DFT results

With scalar-relativistic LDA, we obtain for an isolated neutral C–Pb atom pair (pair energy minus the sum of the isolated-atom energies, lowest state found) (remark: not checked against measurements) an energy relative to the separated atoms at R = 0.5 Å of 803.5 eV, an energy relative to the separated atoms at R = 0.6 Å of 451.2 eV and an energy relative to the separated atoms at R = 0.7 Å of 260.9 eV.
Calculations on the inversion boundary (IDB* model) with (10-10) boundary plane in hexagonal CdSe [P63mc] (after in-plane rigid-body translation from the ideal configuration) with r2SCAN (remark: not checked against measurements) yield a fault energy per unit area of 93.6 mJ/m².
Calculations on the reaction Al* + F* + SiBr4(g) → AlBr* + SiFBr3(g) at a top Al atom (originally bonded to 2 O and 2 F) on amorphous Al2O3 with 7.2 F/nm² (surface unit cell of 1.11 nm²) with RPBE//r2SCAN+rVV10 (remark: not checked against measurements; one patch of a glass that a learned potential made; the surface is metastable, as it has a lower form) yield a ligand uptake energy (negative = exothermic) of -0.13 eV.
With r2SCAN+rVV10, we obtain for the reaction PH3(g) → PH2* + H* (dissociative adsorption) at the two atoms of one dimer (bare Ge and bare Ge) on clean Si0.5Ge0.5(001)-2×1, strained to the lattice of Si (−2.0%) (2.36 nm² cell) (remark: not checked against measurements; one random arrangement of the alloy) an energy of reaction, from isolated reactants to product of -1.56 eV.